DFT results

Calculations on a neutral Cu vacancy (next to 4 Cu and 8 Ti) in Ti3AgCu4 (space group Pmm2) (32-atom cell, from the pure elements) with HSE06 (remark: doubtful: it includes the strain energy of another functional's geometry) yield a ΔEf of 1.42 eV. Calculations on a neutral Ta-on-Pd antisite in Ta2Pd (space group Fmmm) (27-atom cell, Ta-rich) with HSE06 (remark: doubtful: it includes the strain energy of another functional's geometry) yield a ΔEf of 1.02 eV. Calculations on a neutral aluminum vacancy (V(Al)) (site 1 of 3) in Ga2Al3As4Sb (space group Imm2) (30-site supercell, all Δμ = 0 relative to the elemental phases) with HSE06 (remark: doubtful: it includes the strain energy of another functional's geometry) yield a ΔEf of 4.81 eV. With r²SCAN, we obtain for a neutral lutetium-on-lanthanum antisite defect (Lu(La)) (site 2 of 2) in La2YLuO6 (space group R3) (30-site supercell, all Δμ = 0 relative to the elemental phases) a ΔEf of -0.40 eV. Calculations on a neutral O vacancy (site 4 of 6) in ScZn3InO6 (space group R3m) (33-atom cell, from the pure elements) with HSE06 (remark: doubtful: it includes the strain energy of another functional's geometry) yield a ΔEf of 6.10 eV. With PET-OMat-S (machine-learned potential), we obtain for a neutral palladium vacancy (V(Pd)) (site 4 of 4) in Pd9Au2Ag (space group P4/mmm) (24-site supercell, all Δμ = 0 relative to the elemental phases) a ΔEf of 1.09 eV. Calculations on a neutral silicon self-interstitial (Si(i)) in Zr3Ge2SiN8 (space group Imm2) (28-site supercell, all Δμ = 0 relative to the elemental phases) with r²SCAN (remark: doubtful: the cells may differ in a second way, such as a distortion that only some of them made, so their differences needn't come from the stated change) yield a ΔEf of -1.04 eV. Calculations on a neutral silicon vacancy (V(Si)) (next to 2 Ge and 2 Si) in ordered Si0.5Ge0.5 (space group R3) (Si-rich limit, 32-atom supercell) with r2SCAN+SOC (remark: doubtful: it includes the strain energy of another functional's geometry) yield a ΔEf of 1.70 eV. Calculations on a neutral bromine vacancy (V(Br)) in a sheet of YFBr2 (36-site supercell, all Δμ = 0 relative to the elemental phases) with SevenNet-0 (machine-learned potential) yield a ΔEf of 2.89 eV. Calculations on a neutral oxygen vacancy (V(O)) (4-fold site) in Hf3SiO8 (space group P-43m) (48-site supercell, all Δμ = 0 relative to the elemental phases) with r²SCAN yield a ΔEf of 6.44 eV. Calculations on a neutral lanthanum-on-strontium antisite defect (La(Sr)) in SrLaCuTe3 (space group P-1) (36-site supercell, all Δμ = 0 relative to the elemental phases) with SevenNet-0 (machine-learned potential) yield a ΔEf of -0.19 eV. Calculations on a neutral copper-on-arsenic antisite defect (Cu(As)) (site 2 of 3) in Sr2Cu6As5 (space group I4/mmm) (26-site supercell, all Δμ = 0 relative to the elemental phases) with r²SCAN yield a ΔEf of 0.86 eV. Calculations on a neutral Ga vacancy (site 8 of 8) in Ga8Te3Se3S2 (space group Cm) (32-atom cell, from the pure elements) with rVV10 yield a ΔEf of 2.25 eV. Calculations on a neutral silicon vacancy (V(Si)) in Y2Pd5Si2 (space group P4/mmm) (36-site supercell, all Δμ = 0 relative to the elemental phases) with MACE-MPA-0 (machine-learned potential) yield a ΔEf of 2.03 eV. With r²SCAN, we obtain for a neutral tungsten-on-tantalum antisite defect (W(Ta)) (site 2 of 3) in Ta2NbW3 (space group Cmmm) (36-site supercell, all Δμ = 0 relative to the elemental phases) a ΔEf of -0.07 eV. Calculations on a neutral carbon vacancy (V(C)) (site 4 of 6) in Cr3WMo2C6 (space group P3m1) (48-site supercell, all Δμ = 0 relative to the elemental phases) with HSE06 (remark: doubtful: it includes the strain energy of another functional's geometry) yield a ΔEf of 1.97 eV. With GGA-PBEsol, we obtain for a neutral tin-on-nickel antisite defect (Sn(Ni)) (next to 4 Cu, 4 Ni and 4 Sn) in Ni3Cu3Sn2 (space group Pmmm) (32-site supercell, all Δμ = 0 relative to the elemental phases) a ΔEf of 1.35 eV. Calculations on a neutral phosphorus-on-antimony antisite defect (P(Sb)) (site 2 of 3) in ordered InP0.625Sb0.375 (space group Pm) (32-site supercell, all Δμ = 0 relative to the elemental phases) with r²SCAN yield a ΔEf of -0.47 eV. With PET-OMat-S (machine-learned potential), we obtain for a neutral carbon vacancy (V(C)) (next to 2 C) in GeSi8C3 (space group Pmm2) (48-site supercell, all Δμ = 0 relative to the elemental phases) a ΔEf of 0.81 eV. Calculations on a neutral silicon vacancy (V(Si)) in Ca2IrSi (space group R3m) (28-site supercell, all Δμ = 0 relative to the elemental phases) with r²SCAN yield a ΔEf of 2.40 eV. Calculations on a neutral strontium vacancy (V(Sr)) (site 1 of 2) in Sr3TaGa2O9 (space group P-3m1) (30-site supercell, all Δμ = 0 relative to the elemental phases) with SevenNet-0 (machine-learned potential) yield a ΔEf of 8.65 eV. Calculations on a neutral nitrogen vacancy (V(N)) (next to 2 Ru) in La2RuN3 (space group Immm) (30-site supercell, all Δμ = 0 relative to the elemental phases) with HSE06 (remark: doubtful: it includes the strain energy of another functional's geometry) yield a ΔEf of 0.65 eV. With r2SCAN+D3(BJ), we obtain for a neutral indium vacancy (V(In)) (site 4 of 6) in In2NP (space group P3m1) (36-site supercell, all Δμ = 0 relative to the elemental phases) a ΔEf of 4.66 eV. With r2SCAN-L, we obtain for a neutral chromium vacancy (V(Cr)) in Cr2Ru (space group Fd-3m) (Ru-rich limit, 24-atom supercell) (remark: doubtful: it includes the strain energy of another functional's geometry) a ΔEf of 1.65 eV.